GeC3Si12 (I-4m2); GGA-PBE (remark: doubtful: it includes the strain energy of another functional's geometry); E_mix (ref. GeSi3 and CSi3, both P-4m2): 70.95 meV/atom